Computed values

Within DFT-r2SCAN, CsCoTi2O6 in P-31m is found to have a volume per atom of 15.7 Å³ per atom.
Within r²SCAN+rVV10, D023 Al₃Hf is found to have a volume per atom of 16.8 Å³ per atom.
TaO₂I in Cmcm was studied in DFT-r2SCAN, where its volume per atom equals 19.7 Å³ per atom.
PdBaRa in P2₁3 was studied in r²SCAN+rVV10, where its volume per atom equals 41.9 Å³ per atom.